DFT results

Within r2SCAN+rVV10, ZnGeP$_2$ (110) (I-42d) on a GeSe (001) (Pnma) substrate is found to have a work of separation of 0.594 J/m^2, a minimum interfacial distance of 2.40 angstrom and an interface dipole potential step ΔV of 0.660 eV.
B$_6$P (0001) (R-3m) on a Cu$_2$O (111) (Pn-3m) substrate was studied in r2SCAN+rVV10, where its work of separation equals 2.96 J/m^2, its minimum interfacial distance equals 1.44 angstrom and its interface dipole potential step ΔV equals 0.684 eV.
Within r2SCAN+rVV10, Ta (110) (Im-3m) on a CaS (100) (Fm-3m) substrate is found to have a minimum interfacial distance of 2.59 angstrom and an interface dipole potential step ΔV of 2.74 eV.
Within r²SCAN, AlSb on amorphous Al2O3 (remark: a learned potential made the glass; this method failed a lab check: effective work function on HfO₂) is found to have an effective work function of 3.57 eV.